Cu₂MgSnS₄ (copper magnesium tin sulfide) (P3̄m1), at 6 GPa
functional: GGA-PBE
volume: 20.5 Å³ per atom

Fe₂Mn (P3̄m1), +1.5% biaxial strain in the (0001) plane
functional: GGA-PBE
density of states within about 0.2 eV of the Fermi level: 1.223 states/eV per atom
mean Fermi velocity: 2.762 10⁵ m/s
spin polarisation near the Fermi level: 52.08 %
largest spin moment on one atom: 2.132 μB
mean in-plane stress, positive in tension: 6.397 GPa